Relaxed structures from a DFT study of C on O's site next to Y on Zr's site in ZrO2 (P21/c); on the O site with 3 Zr at a mean 2.09 Å

They can include metastable forms, forms that only their symmetry keeps from distorting, and reference structures, such as a clean host or a free molecule. Many lattices were held, and may come from another functional. Learned potentials proposed many of the starting structures, and made any amorphous part.

A supercell with the defect (1 C, 95 O, 1 Y and 47 Zr atoms, net moment 1 μB), relaxed in HSE06:
144
Lattice="-4.2917 -10.4497 -5.2508 4.2917 -10.4497 5.2508 -11.1685 5.2249 5.2802" pbc="T T T"
Zr -3.364 -10.218 -3.7
O -4.939 -9.098 -2.736
O -4.453 -11.76 -2.46
O -4.515 -6.578 -2.503
O -2.567 -14.756 -1.847
O -7.785 -9.53 -1.822
O -2.596 -9.54 -1.823
O -2.675 -4.437 -1.83
Zr -6.065 -10.663 -1.549
Zr -6.104 -5.476 -1.517
Zr -3.818 -13.286 -1.108
Zr -8.986 -8.066 -1.086
Zr -3.822 -8.061 -1.091
O -2.1 -17.361 -0.771
O -7.258 -12.151 -0.795
O -2.099 -12.162 -0.786
O -2.092 -6.967 -0.785
O -12.404 -6.947 -0.778
O -7.29 -6.929 -0.751
O -0.165 -4.022 -0.165
O -0.185 -19.539 -0.082
O -5.392 -14.398 -0.112
O -0.207 -14.385 -0.123
O -10.54 -9.184 -0.098
O -5.39 -9.182 -0.118
O -0.219 -9.189 -0.095
O -10.545 -3.954 -0.104
O -5.524 -4.014 -0.104
O -4.933 -11.721 0.136
O -4.927 -6.517 0.127
O -10.089 -6.494 0.156
O -3.168 -3.507 0.67
O -3.058 -13.971 0.783
O -8.2 -8.749 0.797
O -3.056 -8.738 0.804
O -13.315 -3.508 0.818
O -8.223 -3.519 0.806
Zr -1.341 -18.048 1.114
Zr -6.487 -12.828 1.105
Zr -1.371 -12.834 1.094
Zr -11.649 -7.617 1.132
Zr -6.497 -7.624 1.117
Zr -1.35 -7.614 1.109
Zr -11.616 -2.398 1.137
Zr -6.498 -2.412 1.112
Y -1.318 -2.445 1.074
Zr 0.924 -15.474 1.524
Zr -4.266 -15.448 1.53
Zr -9.397 -10.216 1.546
Zr -4.261 -10.232 1.523
Zr -4.255 -4.993 1.504
Zr 0.929 -5.022 1.526
Zr -4.245 0.216 1.53
Zr 0.855 -10.218 1.577
Zr -9.398 -5.011 1.556
O -2.565 -16.578 1.849
O -2.581 -11.354 1.838
O -2.528 -6.105 1.823
O -2.545 -0.803 1.803
O -7.698 -11.348 1.865
O -7.724 -6.178 1.911
O -12.826 -6.118 1.871
O -7.693 -0.915 1.866
O -0.695 -14.355 2.484
O -5.831 -14.325 2.514
O -10.955 -9.106 2.529
O -5.818 -9.104 2.52
O -0.651 -9.131 2.505
O -10.954 -3.894 2.546
O -5.812 -3.886 2.518
O -5.832 1.343 2.52
O -0.601 -3.949 2.554
O -0.302 -11.798 2.738
O -5.365 -17.018 2.766
O -10.492 -11.782 2.775
O -5.366 -11.786 2.764
O -10.506 -6.57 2.8
O -5.369 -6.567 2.759
O -0.204 -6.597 2.756
O -10.499 -1.363 2.783
O -5.36 -1.343 2.758
O -8.642 -14.778 3.433
O -3.507 -14.775 3.416
O -8.601 -9.49 3.428
O -3.493 -9.548 3.426
O 1.726 -9.511 3.405
O -8.606 -4.301 3.414
O -3.455 -4.299 3.381
O -8.623 0.899 3.437
Zr -6.927 -15.898 3.749
C 2.222 -12.19 3.651
Zr -6.913 -10.653 3.736
Zr -1.807 -10.679 3.748
Zr -1.755 -5.44 3.723
Zr -6.921 -0.225 3.747
Zr -12.063 -10.66 3.759
Zr -12.071 -5.449 3.77
Zr -6.921 -5.44 3.753
Zr -12.08 -0.25 3.755
Zr 0.349 -13.362 4.07
Zr -4.66 -2.83 4.143
Zr -4.691 -13.29 4.161
Zr -9.775 -13.235 4.186
Zr 0.502 -8.06 4.166
Zr -9.827 -8.047 4.207
Zr -4.662 -8.043 4.155
Zr -9.826 -2.859 4.191
Zr -9.832 2.396 4.163
O -2.994 -12.165 4.481
O -8.101 -12.138 4.49
O -2.969 -6.934 4.462
O -8.133 -1.717 4.505
O -8.194 -6.803 4.673
O -1.089 -9.181 5.127
O -6.217 -3.959 5.13
O -6.256 -9.149 5.157
O -10.872 4.036 5.344
O -10.926 -11.699 5.402
O -5.781 -11.702 5.393
O -0.655 -11.74 5.365
O -10.941 -6.488 5.437
O -5.779 -6.504 5.373
O -0.642 -6.489 5.381
O -10.929 -1.313 5.421
O -5.789 -1.27 5.39
O 1.237 -8.708 6.049
O -3.892 -3.506 6.033
O -9.021 -8.784 6.06
O -3.91 -8.738 6.053
O -8.997 -3.649 6.056
O -9.065 1.722 6.063
Zr -7.3 -7.682 6.376
Zr -2.191 -7.622 6.36
Zr -7.341 -2.389 6.363
Zr -5.083 -10.242 6.804
Zr -5.068 -5.004 6.76
O -8.533 -11.368 7.105
O -3.382 -6.117 7.089
O -8.548 -0.936 7.124
O -8.791 -6.491 7.579
O -6.637 -3.863 7.736
O -6.657 -9.128 7.773
O -6.194 -6.55 7.945
Zr -7.586 -5.304 9.047
